Simulation summary

Formula, Symmetry, Case, Method, Remark, Result
half-Heusler CaAuBi, -, (331)-oriented surface, PBE, -, specific surface energy 0.7 J/m^2
hexagonal KY₂Ga₆, P6/mmm, (0001)-oriented surface, PBE, -, specific surface energy 0.3 J/m^2
Be-doped BAs (10^19.43 cm⁻³) grown at 900 °C with an anion share of 0.25, -, -, our DFT code (r²SCAN), an upper limit, log₁₀(compensating charge density/cm⁻³) 12
30-nm-thick Ba-doped Al₄Ga₁₈In₁₄N₃₆, -, -, VASP (HSE06 on PBE+U geometries), -, defect level above the VBM 1.128 eV; activation energy for electron capture 0.111 eV; log10 of the Shockley–Read–Hall lifetime -8.72 s; log10 of the internal quantum efficiency (IQE) at 10 A/cm² -1.40 %
cubic Ba₂BiNiO₆, Fm3̄m, -, r²SCAN+U, -, net magnetic moment μ 0.1 μB per atom
"GaAs, doped with 10^20.25 cm⁻³ Zn, grown at 1000 °C with anion share 0.33 and 10^−1 bar of hydrogen, annealed at 475 °C", -, -, VASP (PBEsol with hybrid band edges), -, log10 p (cm^-3) 20.10; acceptor binding energy 0.0223 eV; log₁₀(compensating charge density/cm⁻³) 19.38; supersaturation Δμ 0.0739 eV
Sc2Pt2In, P4/mbm, -, r²SCAN, -, net magnetic moment μ 0.0 μB per atom
monoclinic Rh₆Ir₄Pt, C2/m, (511̄)-oriented surface, "PET-MAD, on a structure that it relaxed and DFT didn't", -, "E_ads(N) (MLIP relaxation and energy) -0.56 eV; E_ads(O) (MLIP relaxation and energy) 0.31 eV; ΔE_ads(N*) − ΔE_ads(O*) (MLFF energies, MLFF-optimised structures) -0.87 eV"